DFT results

With rMS-RPBEl, we obtain for B11 TiAu (space group P4/nmm) a mean density of states in a window of roughly ±0.2 eV centred on EF of 0.518 states/eV per atom and an average vF of 4.184 10⁵ m/s.

Calculations on MgRh3B (space group P6_3/mmc) with optB86b-vdW yield a ΔHf of -0.36 eV atom⁻¹.